DFT results

a-InGaZnO4 model prepared by cooling at 270 K/ps, O atom (bonded to 2 In and 1 Zn; 2.84 Å from the defect) at an O vacancy (charge 0; the missing O was bonded to 2 In and 1 Ga; nearest metals Ga at 1.7 Å, In at 2.0 Å, In at 2.5 Å, Zn at 2.9 Å and In at 3.0 Å) by DFT (r2SCAN) (remark: such values missed their lab check; a learned potential made the glass) => ¹⁷O NMR quadrupolar coupling parameter C_Q 4.89 MHz, electric field gradient asymmetry parameter 0.70